DFT results

With r2SCANh, we obtain for ZnKAs (P6_3/mmc) a calculated E_gap of 1.3 eV.
With r2SCAN, we obtain for Cu2TcO3 (C2/m) an average volume per atom of 12 Å3/atom.
Calculations on Mn2CdO3 (Imm2) with r2SCAN+U yield a largest atom-resolved magnetic moment of 4.01 μB, a μ0M of 0.00 T and a magnetic energy difference ΔE = E_other − EFM (lowest-energy other order) of -91 meV per magnetic atom.
Calculations on WCrO4 (P2/c) with r2SCAN yield a net magnetization of 0.7 μB per atom.
Calculations on AlNi6Ta (P6_3/mmc) with r2SCAN+rVV10 yield a D_calc of 10.20 g/cm³, an energy above the lowest-energy combination of other phases of 57 meV atom⁻¹, a cohesive energy (E_coh) of 5.55 eV per atom and an electronic DOS g(EF) of 0.15 per eV per atom.
Calculations on Li4B3N3Se2 (R32) with r2SCAN yield a D_calc of 2.40 g/cm³ and a cohesive energy (E_coh) of 5.04 eV per atom.
Calculations on Li7N2Cl (R-3m) (start: r²SCAN) with GW (G0W0 from r2SCAN) yield a calculated E_gap of 3.0 eV.
Calculations on MoFeLa2O8 (I-4) with r2SCAN+U yield a largest atom-resolved magnetic moment of 3.29 μB, a μ0M of 0.28 T and a magnetic energy difference ΔE = E_other − EFM (lowest-energy other order) of 2 meV per magnetic atom.
With r2SCAN+rVV10, we obtain for CuCaO2 (P4/mmm) an average volume per atom of 11 Å3/atom.
Calculations on InAgLa2Se3S2 (Cmc2_1) with r2SCAN+rVV10 yield a formation energy from the elements of -1.5 eV per atom.
With PBE, we obtain for Lu4B2O9 (P1) a D_calc of 7.76 g/cm³, an energy above the lowest-energy combination of other phases of 39 meV atom⁻¹ and a cohesive energy (E_coh) of 6.99 eV per atom.
With r2SCAN, we obtain for sodium hexafluorophosphate (P4_2/mcm) a net magnetization of 0.0 μB per atom.